Computed values

compound & space group & case & method & result \\
\hline
MgInAlO4 & R3m & - & MACE-MPA-0 (machine-learned potential) & elastic constant C44 72.91 GPa; Poisson's ratio (Hill average) 0.311; longitudinal speed of sound in a polycrystal 7.163 km/s; transverse speed of sound in a polycrystal 3.752 km/s; elastic Debye temperature 553.0 K \\
In$_{2}$Ga$_{2}$SSe$_{3}$ & P3m1, #156 & uniaxially strained by +1.5% along [1$\bar{1}$00] & GW (G₀W₀@PBEsol) & theoretical smallest direct gap 0.783 eV \\